Relaxed structures from a DFT study of O on C's site at the triple Shockley stacking fault (5,3) on (0001) in SiC (P63mc); 4H polytype

They can include metastable forms, forms that only their symmetry keeps from distorting, and reference structures, such as a clean host or a free molecule. Many lattices were held, and may come from another functional. Learned potentials proposed many of the starting structures, and made any amorphous part.

A periodic cell with the fault and a point defect at one site (143 C, 1 O and 144 Si atoms), relaxed in r2SCAN:
288
Lattice="9.2277 -5.3276 0 0 10.6552 0 -1.538 -0.8879 30.1988" pbc="T T T"
Si 4.615 -2.637 0.008
Si 3.056 0.025 0.023
Si 6.142 0.039 0.004
Si 0.001 0.237 0.05
Si 4.614 2.691 0.008
Si 7.696 2.704 0.024
Si 0.001 5.36 0
Si 3.087 5.367 0.004
Si 6.172 5.353 0.023
Si 1.533 8.032 0.024
C 4.619 -2.689 1.903
C 7.662 -2.637 1.854
C 3.007 -0.03 1.924
C 6.12 -0.023 1.898
C 4.61 2.639 1.903
C 7.66 2.576 1.913
C 1.567 2.69 1.854
C 0.001 5.303 1.893
C 3.109 5.304 1.898
C 6.222 5.297 1.924
C 1.569 7.903 1.913
Si 0 1.765 2.296
O 0.001 10.011 2.322
Si 6.172 -3.565 2.523
Si 4.594 -0.919 2.534
Si 7.677 -0.897 2.513
Si 6.123 1.725 2.533
Si 3.057 1.763 2.523
Si 1.552 4.43 2.513
Si 4.635 4.409 2.534
Si 0.001 7.055 2.533
Si 3.106 7.053 2.533
Si 1.583 -1.06 2.633
Si 7.646 4.268 2.633
C 0 1.691 4.29
C 6.157 -3.583 4.407
C 4.613 -0.927 4.419
C 7.689 -0.924 4.398
C 3.072 1.744 4.407
C 6.142 1.732 4.422
C 1.539 4.403 4.398
C 4.616 4.401 4.419
C 0.001 7.064 4.419
C 3.086 7.06 4.422
C 1.569 -0.957 4.474
C 7.66 4.371 4.474
Si 7.695 -4.483 5.017
Si 6.157 -1.811 5.041
Si 1.534 0.845 5.017
Si 4.606 0.848 5.049
Si 7.688 0.847 5.047
Si 0.001 3.486 4.986
Si 3.072 3.517 5.041
Si 1.54 6.174 5.047
Si 4.623 6.176 5.049
Si 3.099 -1.829 5.082
Si 6.129 3.498 5.082
Si 0.001 8.828 5.075
C 7.696 -4.472 6.92
C 6.153 -1.808 6.933
C 1.533 0.855 6.92
C 4.609 0.852 6.94
C 7.69 0.853 6.938
C 0 3.505 6.901
C 3.075 3.52 6.933
C 1.539 6.181 6.938
C 4.619 6.18 6.94
C 3.085 -1.816 6.961
C 6.143 3.511 6.961
C 0 8.841 6.955
Si 7.695 -0.926 7.55
Si 1.534 4.401 7.55
Si 6.158 -3.584 7.557
Si 1.54 -0.919 7.564
Si 4.619 -0.921 7.571
Si 0 1.741 7.552
Si 3.071 1.744 7.557
Si 6.149 1.737 7.571
Si 4.609 4.407 7.571
Si 7.688 4.409 7.564
Si 0 7.067 7.569
Si 3.08 7.065 7.571
C 6.154 -3.578 9.445
C 1.539 -0.911 9.45
C 7.694 -0.916 9.441
C 0 1.751 9.441
C 3.074 1.75 9.445
C 1.535 4.412 9.441
C 7.689 4.417 9.45
C 4.618 -0.913 9.454
C 6.152 1.747 9.454
C 4.611 4.414 9.454
C 0 7.077 9.453
C 3.076 7.075 9.454
Si 4.616 -2.689 10.077
Si 7.692 -2.688 10.073
Si 0 -0.022 10.075
Si 3.077 -0.023 10.077
Si 6.156 -0.026 10.078
Si 1.537 2.639 10.072
Si 4.612 2.638 10.077
Si 7.69 2.641 10.077
Si 0 5.302 10.075
Si 3.072 5.301 10.078
Si 6.151 5.304 10.077
Si 1.538 7.968 10.077
C 4.615 -2.681 11.963
C 7.691 -2.68 11.961
C 0 -0.015 11.962
C 3.077 -0.016 11.963
C 6.154 -0.017 11.964
C 1.537 2.648 11.961
C 4.613 2.647 11.963
C 7.69 2.649 11.964
C 0 5.311 11.962
C 3.074 5.31 11.964
C 6.151 5.312 11.963
C 1.538 7.976 11.964
Si 7.69 -4.454 12.589
Si 3.077 -1.79 12.59
Si 6.153 -1.791 12.59
Si 1.538 0.874 12.589
Si 4.615 0.873 12.59
Si 7.691 0.874 12.59
Si 0 3.537 12.589
Si 3.075 3.536 12.59
Si 6.151 3.537 12.59
Si 1.537 6.201 12.59
Si 4.613 6.2 12.59
Si 0 8.866 12.59
C 7.69 -4.446 14.476
C 3.076 -1.782 14.477
C 6.152 -1.783 14.477
C 1.538 0.882 14.476
C 4.615 0.881 14.477
C 7.69 0.882 14.477
C 0 3.545 14.476
C 3.076 3.545 14.477
C 6.152 3.545 14.477
C 1.538 6.209 14.477
C 4.613 6.209 14.477
C 0 8.874 14.477
Si 6.152 -3.557 15.104
Si 1.538 -0.892 15.103
Si 4.614 -0.893 15.103
Si 7.69 -0.893 15.103
Si 0 1.771 15.103
Si 3.076 1.771 15.103
Si 6.152 1.771 15.104
Si 1.538 4.435 15.103
Si 4.614 4.435 15.103
Si 7.69 4.435 15.103
Si 0 7.099 15.104
Si 3.076 7.099 15.103
C 6.152 -3.548 16.99
C 1.538 -0.884 16.989
C 4.614 -0.884 16.99
C 7.69 -0.884 16.99
C 0 1.779 16.99
C 3.076 1.78 16.99
C 6.152 1.779 16.99
C 1.538 4.443 16.99
C 4.614 4.443 16.99
C 7.69 4.443 16.99
C 0 7.107 16.99
C 3.076 7.107 16.99
Si 4.614 -2.658 17.621
Si 7.69 -2.659 17.621
Si 0 0.005 17.621
Si 3.076 0.005 17.621
Si 6.152 0.005 17.621
Si 1.538 2.669 17.621
Si 4.614 2.669 17.621
Si 7.69 2.669 17.622
Si 0 5.333 17.621
Si 3.076 5.333 17.621
Si 6.152 5.333 17.621
Si 1.538 7.997 17.622
C 4.614 -2.649 19.514
C 7.69 -2.65 19.513
C 0 0.014 19.513
C 3.075 0.015 19.513
C 6.152 0.014 19.513
C 1.539 2.678 19.513
C 4.614 2.678 19.514
C 7.69 2.678 19.514
C 0.001 5.342 19.513
C 3.077 5.342 19.513
C 6.152 5.341 19.513
C 1.538 8.006 19.514
Si 6.152 -3.536 20.138
Si 1.538 -0.873 20.139
Si 4.613 -0.872 20.138
Si 7.69 -0.872 20.138
Si 0.001 1.791 20.138
Si 3.076 1.792 20.139
Si 6.152 1.791 20.139
Si 1.54 4.456 20.138
Si 4.615 4.455 20.139
Si 7.69 4.455 20.139
Si 0.001 7.119 20.139
Si 3.076 7.119 20.139
C 6.152 -3.527 22.024
C 1.538 -0.864 22.026
C 4.611 -0.862 22.025
C 7.69 -0.863 22.025
C 0.001 1.8 22.024
C 3.076 1.801 22.025
C 6.152 1.8 22.025
C 1.541 4.466 22.024
C 4.615 4.464 22.026
C 7.69 4.463 22.025
C 0.001 7.128 22.026
C 3.076 7.128 22.025
Si 6.149 -1.748 22.648
Si 0.004 3.579 22.648
Si 7.69 -4.414 22.651
Si 3.075 -1.75 22.654
Si 1.539 0.914 22.652
Si 4.614 0.915 22.654
Si 7.69 0.915 22.653
Si 3.078 3.577 22.654
Si 6.153 3.576 22.653
Si 1.539 6.243 22.654
Si 4.614 6.241 22.652
Si 0 8.904 22.653
C 7.69 -4.404 24.536
C 3.074 -1.743 24.542
C 6.147 -1.738 24.53
C 1.54 0.921 24.538
C 4.614 0.925 24.542
C 7.69 0.924 24.539
C 0.007 3.589 24.531
C 3.079 3.584 24.542
C 6.154 3.584 24.54
C 4.613 6.248 24.538
C 1.539 6.252 24.542
C -0.001 8.912 24.54
Si 7.69 -2.617 25.15
Si 4.612 -2.63 25.17
Si 0.002 0.033 25.167
Si 3.078 0.034 25.172
Si 6.152 0.038 25.168
Si 1.541 2.697 25.17
Si 4.619 2.702 25.179
Si 7.69 2.7 25.178
Si 0.001 5.366 25.168
Si 3.075 5.361 25.172
Si 6.151 5.361 25.167
Si 1.534 8.029 25.179
C 7.69 -2.594 27.024
C 4.611 -2.625 27.064
C 0 0.043 27.057
C 3.08 0.039 27.064
C 6.152 0.048 27.059
C 1.542 2.702 27.064
C 4.626 2.712 27.079
C 7.69 2.707 27.075
C 0.001 5.376 27.059
C 3.073 5.366 27.064
C 6.153 5.371 27.057
C 1.528 8.04 27.079
Si 7.69 -4.365 27.634
Si 3.072 -1.736 27.694
Si 6.151 -1.726 27.672
Si 1.541 0.923 27.684
Si 4.617 0.932 27.69
Si 7.69 0.931 27.693
Si 0.002 3.602 27.672
Si 3.081 3.592 27.694
Si 6.17 3.606 27.718
Si 1.536 6.26 27.69
Si 4.612 6.25 27.684
Si -0.017 8.933 27.718
C 7.69 -4.296 29.47
C -0.035 -1.707 29.628
C 3.067 -1.74 29.585
C 6.142 -1.715 29.557
C 1.541 0.916 29.571
C 4.618 0.934 29.576
C 7.69 0.928 29.584
C 0.012 3.613 29.557
C 3.086 3.588 29.584
C 6.188 3.621 29.628
C 4.612 6.244 29.571
C 1.535 6.262 29.576
Si 6.139 -3.486 30.161
Si 0.014 1.841 30.161
